1. α-GaN, Li-for-Ga substitution complexed with a Mn-for-Ga substitution, charge -2, spin 2, about Cs symmetry, nucleus: Li with 4 N at 2.02 to 2.16 Å, part of the defect, 3.07 Å from the atom with the most spin: r2SCAN on HSE06 geometries isotropic ⁷Li hyperfine coupling a 0.13 MHz, axial ⁷Li hyperfine coupling b (A∥ = a + 2b) 1.01 MHz, quadrupole coupling eQVzz/h of ⁷Li -0.10 MHz, net spin on the atom (in its Voronoi cell) 0.000 electrons
2. β-ZrF4(100) decorated with a single ZrF4 unit, ligand transfer F* + HBr → Br* + HF, which hands Br to the added Zr atom (originally bonded to 6 F), 1.54 nm^2 surface supercell: HSE06-D3(BJ)//r2SCAN+rVV10 (remark: not checked against measurements) energy of the most strongly bound state found (relative to the separated reactants) -0.61 eV, reaction energy (from the most strongly bound state found to the separated products) 0.78 eV